r2SCAN predicts that CdNTi$_2$ in Cmcm has a density of states within about 0.2 eV of the Fermi level of 0.639 states/eV per atom.
HSE06 gives Cu$_4$Pt$_5$ in I4/mmm a density of states within about 0.2 eV of the Fermi level of 0.452 states/eV per atom.